harmonic transition-state theory on optB88-vdW//rev-vdW-DF2 predicts that the reaction Si2Cl6* → 2 SiCl3* on Si-terminated Mo3Si(110) precovered with 8.9 Si per nm² (1.35 nm² cell) (remark: the same calculation in rev-vdW-DF2 missed its lab check on clean surfaces' barriers; the path may rise further; only an estimate, as no saddle converged; may be too fast, as any rise to the separated fragments isn't counted) has a log₁₀ of the forward rate constant k$_f$ (s⁻¹) at 200 °C of 4.2, a log₁₀ of the forward rate constant k$_f$ (s⁻¹) at 300 °C of 5.6, a log₁₀ of the forward rate constant k$_f$ (s⁻¹) at 400 °C of 6.6 and a log10 of the reactive uptake coefficient per gas-surface collision at T = 300 °C of -5.0. rev-vdW-DF2 predicts that solid C12H27S3Sb (SMILES CC(C)(C)[S][Sb]([S]C(C)(C)C)[S]C(C)(C)C) (molecular crystal, space group P63, 2 formula units per primitive cell, an ordered model of a disordered crystal) (remark: this method missed its lab check on differences between like compounds) has a Δ_subE_ZPE of -1.9 kJ mol⁻¹. one-shot HSE06 on r²SCAN+rVV10 orbitals and geometries predicts that a nonpolar o-phase (Pbcn) ZrO$_2$ (010) film with 6 layers of metal ions and vacuum on both sides (1 adsorbed H$_2$O per face per 26 Å² surface unit cell, indices based on a 5.0 × 5.6 × 5.2 Å unit cell) (remark: this method missed its lab check; the Pbcn crystal isn't quite a minimum; it may have no barrier to the lower form; sensitive to the arrangement of H; only metastable; the k-mesh can miss a band edge) has an IP (bulk VBM, average of both sides) of 8.29 eV. r²SCAN gives gallium on the hafnium site near the interface of a-HfO$_2$ on a-In$_3$GaZn$_2$O$_8$ (site in the amorphous HfO$_2$ film, 1.2 Å off interface 2, CN = 6 (O)) (remark: one site in one model; involves a charge at which the stack's own anions bond to each other; the same calculation in HSE06 missed its lab check) a (+1/-1) charge transition level above the a-In$_3$GaZn$_2$O$_8$ VBM of 0.73 eV. LAK on r²SCAN geometries gives an O atom (bonded to 1 Ga and 2 Zn; 2.63 Å from the defect) at an O vacancy with one H 2.1 Å away (charge -1; as H on metal; the missing O was bonded to 1 Ga and 2 Zn; the metals nearest to the vacant site are Zn at 1.4 Å, Ga at 1.6 Å, Zn at 2.8 Å, Zn at 3.4 Å and Zn at 3.6 Å) in InGaZnO$_4$ with an amorphous structure (remark: such values missed their lab check; a learned potential made the glass; metals trap two of the electrons, and in HSE06 such forms are almost never as stable as charge +1) a ¹⁷O NMR quadrupolar coupling parameter C_Q of 5.29 MHz. harmonic transition-state theory on rev-vdW-DF2 predicts that the reaction SiBr3I* → SiBr3* + I* on Si/Ti-terminated C54-TiSi2(131) (axes a < b < c) (remark: this method missed its lab check on barriers; an adsorbate has partly split; it probably has a faster way to split; no saddle, as the path falls straight to the products) has a log₁₀ of the forward rate constant k$_f$ (s⁻¹) at 200 °C of 13.0, a log₁₀ of the forward rate constant k$_f$ (s⁻¹) at 300 °C of 13.0 and a log₁₀ of the forward rate constant k$_f$ (s⁻¹) at 400 °C of 12.9. harmonic transition-state theory on RPBE//rev-vdW-DF2 gives Si$_2$Cl$_6$ decomposition (Si$_2$Cl$_6$* → 2 SiCl$_3$*) on Si-terminated NiSi$_2$(111) predosed with 5.2 CO per nm² (1.15 nm² of surface per periodic cell) (remark: only an estimate, as no saddle converged; may be too fast, as any rise to the separated fragments isn't counted; the reactant is unbound in this method, so this means little) a log₁₀ of the forward rate constant k$_f$ (s⁻¹) at 200 °C of -7.1, a log₁₀ of the forward rate constant k$_f$ (s⁻¹) at 300 °C of -3.7 and a log₁₀ of the forward rate constant k$_f$ (s⁻¹) at 400 °C of -1.4. r²SCAN on r²SCAN+rVV10 geometries gives an isolated slab with 8 metal-atom layers built from bulk ferroelectric Pca21 HfO$_2$ in the (101) orientation (spontaneous polarization along c, positive termination gains 2 F⁻ and negative termination has 2 O swapped for F, both per 36 Å²) (remark: not checked against measurements; it may have no barrier to the lower form; only metastable) an E$_{vac}$(P+ face) − E$_{vac}$(P− face) of 0.53 eV. HISS predicts that an O vacancy with added H and F near the interface of monoclinic HfO2(001) on amorphous SiO2 (0.2 Å into the monoclinic HfO2 from interface 1) (remark: one site in one model; includes a wider rearrangement of the stack; not checked against measurements) has a binding energy (positive if bound) w.r.t. free H and F atoms, total charge -1 before and after of 8.55 eV. rev-vdW-DF2 on r²SCAN+rVV10 geometries gives an isolated Cl atom on a free-standing pristine graphene sheet (remark: barely checked against measurements) a binding energy at the most stable site (relative to the free atom, positive if bound) of 1.07 eV and a deepest-site energy with respect to half a Cl$_2$ molecule of 0.35 eV. r²SCAN gives a Ga atom (bonded to 5 O; 3.47 Å from the defect) at interstitial H (charge -1; as a hydroxyl; nearest metals Ga at 2.5 Å, Ga at 2.5 Å, Ga at 2.7 Å, Ga at 2.9 Å and Ga at 3.1 Å) in Ga$_2$O$_3$ with an amorphous structure (remark: not checked against measurements; a learned potential made the glass; metals trap two of the electrons; without the cell's charged background, about 0.2 eV higher per unit of positive charge; with the core hole its sign may differ) an initial-state Ga 1s core-level shift (CLS) from the mean Ga binding energy in the defect-free film of 0.24 eV and a Ga 1s binding energy shift in the initial-state approximation, relative to the same atom without the defect of 0.06 eV. r²SCAN+rVV10 predicts that the band of the bend of CH bonded to two C and Ru (mixed with the C-C stretch of CH bonded to two C and Ru; the highest in wavenumber of 6 such; 2 modes per cell) at the reacting site before the step C5H5* + H* → CpH (earlier: CpH dissociates at a bond to H) on bare Ru(0001) surface (cell covering 1.0 square nanometres) (remark: not checked against measurements) has an IR intensity per cell with the field normal to the surface of 0.1 km/mol.